{"compound": "4H-GaN", "space_group": "P63mc", "method": "r²SCAN with independent particles and HSE06's gap, at 589 nm", "refractive-index anisotropy Δn at 589 nm (when below the direct energy gap)": 0.016, "refractive index n at 589 nm (below the direct band gap)": 2.30}
{"compound": "lithium niobite (LiNbO2)", "method": "r²SCAN with independent particles and HSE06's gap, at 589 nm", "refractive-index anisotropy Δn at 589 nm (when below the direct energy gap)": 1.356, "refractive index n at 589 nm (below the direct band gap)": 3.13}
{"compound": "Dy9H11S8", "space_group": "R-3m", "method": "r²SCAN+rVV10 with independent particles and HSE06's gap, at 589 nm", "remark": "4f levels left out", "refractive-index anisotropy Δn at 589 nm (when below the direct energy gap)": 0.149, "refractive index n at 589 nm (below the direct band gap)": 2.74}
{"compound": "BeInKS4Si", "space_group": "C2", "method": "r²SCAN with independent particles and HSE06's gap, at 589 nm", "refractive-index anisotropy Δn at 589 nm (when below the direct energy gap)": 0.132, "refractive index n at 589 nm (below the direct band gap)": 2.35}
{"compound": "Hg2WO4", "space_group": "C2/c", "method": "r²SCAN with independent particles and HSE06's gap, at 589 nm", "refractive-index anisotropy Δn at 589 nm (when below the direct energy gap)": 0.637, "refractive index n at 589 nm (below the direct band gap)": 2.41}
{"compound": "Al2Ca3F2O13Si3Ti", "space_group": "P-1", "method": "r²SCAN with independent particles and HSE06's gap, at 589 nm", "refractive-index anisotropy Δn at 589 nm (when below the direct energy gap)": 0.065, "refractive index n at 589 nm (below the direct band gap)": 1.76}
{"compound": "As5BrCl2Ga5H5I2", "space_group": "Pmn21", "method": "r²SCAN with independent particles and HSE06's gap, at 589 nm", "refractive-index anisotropy Δn at 589 nm (when below the direct energy gap)": 0.323, "refractive index n at 589 nm (below the direct band gap)": 2.48}
{"compound": "InO4Sb", "space_group": "Cmmm", "method": "r²SCAN+rVV10 with independent particles and HSE06's gap, at 589 nm", "refractive-index anisotropy Δn at 589 nm (when below the direct energy gap)": 0.101, "refractive index n at 589 nm (below the direct band gap)": 2.00}
{"compound": "GaO", "space_group": "Pnnm", "method": "r²SCAN with independent particles and HSE06's gap, at 589 nm", "refractive-index anisotropy Δn at 589 nm (when below the direct energy gap)": 0.234, "refractive index n at 589 nm (below the direct band gap)": 2.07}
{"compound": "Ba6O11PdTi2", "space_group": "Immm", "method": "r²SCAN+rVV10 with independent particles and HSE06's gap, at 589 nm", "refractive-index anisotropy Δn at 589 nm (when below the direct energy gap)": 0.104, "refractive index n at 589 nm (below the direct band gap)": 2.20}
{"compound": "O3Pb2Zn", "space_group": "Cmc21", "method": "r²SCAN with independent particles and HSE06's gap, at 589 nm", "refractive-index anisotropy Δn at 589 nm (when below the direct energy gap)": 0.045, "refractive index n at 589 nm (below the direct band gap)": 2.22}
{"compound": "Lu2O5Pb2", "space_group": "P-4m2", "method": "r²SCAN with independent particles and HSE06's gap, at 589 nm", "refractive-index anisotropy Δn at 589 nm (when below the direct energy gap)": 0.005, "refractive index n at 589 nm (below the direct band gap)": 2.28}
{"compound": "FrH", "space_group": "Fm-3m", "method": "r²SCAN with independent particles and HSE06's gap, at 589 nm", "refractive-index anisotropy Δn at 589 nm (when below the direct energy gap)": 0.000, "refractive index n at 589 nm (below the direct band gap)": 1.86}
{"compound": "DyHS", "space_group": "P63/mmc", "method": "r²SCAN+rVV10 with independent particles and HSE06's gap, at 589 nm", "remark": "4f levels left out", "refractive-index anisotropy Δn at 589 nm (when below the direct energy gap)": 0.126, "refractive index n at 589 nm (below the direct band gap)": 2.76}
{"compound": "LaMo2O8Tl", "space_group": "I-4", "method": "r²SCAN with independent particles and HSE06's gap, at 589 nm", "refractive-index anisotropy Δn at 589 nm (when below the direct energy gap)": 0.079, "refractive index n at 589 nm (below the direct band gap)": 2.28}
{"compound": "Ba4Zr2SnTeO12", "space_group": "R3", "method": "r²SCAN with independent particles and HSE06's gap, at 589 nm", "refractive-index anisotropy Δn at 589 nm (when below the direct energy gap)": 0.045, "refractive index n at 589 nm (below the direct band gap)": 2.24}
{"compound": "Br9MgRb3Ti", "space_group": "P3m1", "method": "r²SCAN with independent particles and HSE06's gap, at 589 nm", "refractive-index anisotropy Δn at 589 nm (when below the direct energy gap)": 0.037, "refractive index n at 589 nm (below the direct band gap)": 2.09}
{"compound": "O8SiSn6", "space_group": "F-43m", "method": "r²SCAN with independent particles and G0W0's gap, at 589 nm", "refractive-index anisotropy Δn at 589 nm (when below the direct energy gap)": 0.000, "refractive index n at 589 nm (below the direct band gap)": 2.25}
{"compound": "Ba3O6SnZr", "space_group": "R-3c", "method": "r²SCAN with independent particles and HSE06's gap, at 589 nm", "refractive-index anisotropy Δn at 589 nm (when below the direct energy gap)": 0.026, "refractive index n at 589 nm (below the direct band gap)": 2.33}
{"compound": "B1 CsH", "method": "r²SCAN with independent particles and HSE06's gap, at 589 nm", "refractive-index anisotropy Δn at 589 nm (when below the direct energy gap)": 0.000, "refractive index n at 589 nm (below the direct band gap)": 1.74}
{"compound": "Ba2O6SbZr", "space_group": "R3", "method": "r²SCAN with independent particles and HSE06's gap, at 589 nm", "refractive-index anisotropy Δn at 589 nm (when below the direct energy gap)": 0.047, "refractive index n at 589 nm (below the direct band gap)": 2.22}
{"compound": "Hg2NbSbO6", "space_group": "C2", "method": "r²SCAN with independent particles and HSE06's gap, at 589 nm", "refractive-index anisotropy Δn at 589 nm (when below the direct energy gap)": 0.392, "refractive index n at 589 nm (below the direct band gap)": 2.15}
{"compound": "BaMg2P2", "space_group": "P-3m1", "method": "r²SCAN with independent particles and G0W0's gap, at 589 nm", "refractive-index anisotropy Δn at 589 nm (when below the direct energy gap)": 0.061, "refractive index n at 589 nm (below the direct band gap)": 2.85}
{"compound": "cubic Mg3N2", "method": "r²SCAN with independent particles and G0W0's gap, at 589 nm", "refractive-index anisotropy Δn at 589 nm (when below the direct energy gap)": 0.000, "refractive index n at 589 nm (below the direct band gap)": 2.15}